First-principles data

PW6B95-D3(BJ)//ωB97X-D3(BJ) run on the gas-phase ligand exchange WCl6 + SiH2Cl2 → WHCl5 + SiHCl3 (remark: not checked against measurements) finished: activation enthalpy at 298 K (from separated reactants, singlet path) = 82.7 kJ/mol
ωB97M-V//ωB97X-D3(BJ) run on gas-phase reaction of MoCl₅ with CH₃CH(CH₃)OH to form Mo(CH₃CH(CH₃)O)Cl₄ by proton transfer and HCl elimination (remark: this method missed its lab check on activation energies) finished: activation enthalpy at 298 K (from separated reactants, doublet path) = -10.3 kJ/mol
ωB97M-V//ωB97X-D3(BJ) run on exchange reaction TaCl₅(g) + Si₂H₆(g) → TaHCl₄(g) + SiH₃SiH₂Cl(g) (remark: not checked against measurements) finished: activation enthalpy at 298 K (from separated reactants, singlet path) = 72.2 kJ/mol
PW6B95-D3(BJ)//ωB97X-D3(BJ) run on exchange reaction AlF₃(g) + SiH₂Cl₂(g) → AlClF₂(g) + SiH₂ClF(g) (remark: not checked against measurements; the saddle lies below the separated products) finished: activation enthalpy at 298 K (from separated reactants, singlet path) = -22.8 kJ/mol
PBE0-D3(BJ)//ωB97X-D3(BJ) run on oxygen atom transfer between WOCl₄ and CO to give WCl₄ and CO₂ in the gas phase (remark: the same calculation in ωB97M-V missed its lab check on activation energies; a far lower saddle may exist; strong spin-orbit coupling is left out) finished: activation enthalpy at 298 K (from separated reactants, triplet path) = 307.6 kJ/mol
r2SCAN-D4//ωB97X-D3(BJ) run on gas-phase reaction SiCl3(CH2CH2CH3) + SiF(OH)(OSiH3)2 → SiCl2(CH2CH2CH3)(OSiF(OSiH3)2) + HCl, second reactant: a molecular model of a silanol beside a fluoride; surface modeled: silica (remark: not checked against measurements; part of the path wasn't followed, so the barrier may be higher) finished: activation enthalpy at 298 K (from separated reactants, singlet path) = 53.2 kJ/mol
PBE0-D3(BJ)//ωB97X-D3(BJ) run on the gas-phase addition MoO2Br2 + NH3 → MoO(NH2)(OH)Br2 (remark: not checked against measurements) finished: activation enthalpy at 298 K (from separated reactants, singlet path) = 85.8 kJ/mol
PW6B95-D3(BJ)//ωB97X-D3(BJ) run on exchange reaction MoO₂Br₂(g) + Al(C₂H₅)₃(g) → MoO₂(C₂H₅)Br(g) + Al(C₂H₅)₂Br(g) (remark: not checked against measurements) finished: activation enthalpy at 298 K (from separated reactants, singlet path) = -51.7 kJ/mol